Simulation summary

Compound; System; Functional; Remark; E_HOMO − E_vac (atom side) [eV]; E_LUMO − E_vac (atom side) [eV]
one Sn atom on suspended single-layer 1T-HfSe2 with a closest-spaced pair of V_Se, one per face; as adsorbed, periodic sheet model with 46 atoms; r²SCAN+rVV10; the spin state depends on the k-mesh; -4.94; -4.82
single Pb atom on freestanding 1T-PtSe2 monolayer with one Se vacancy in the top Se layer; deposited from above, final relaxed position, 47 atoms in the periodic sheet; HSE06+rVV10 on r²SCAN+rVV10 geometries; -; -5.61; -4.71
one Pb atom on free-standing monolayer 1H-MoS2 with Nb in place of one Mo; where it lands, in a periodic sheet of 81 atoms; HSE06+rVV10 on r²SCAN+rVV10 geometries; -; -4.83; -3.73
one Au atom on free-standing monolayer 1H-MoS2 with two S vacancies, one in each face and as close as they can be, at 4% biaxial tension; where it lands, in a periodic sheet of 79 atoms; HSE06+rVV10 on r²SCAN+rVV10 geometries; -; -6.00; -4.89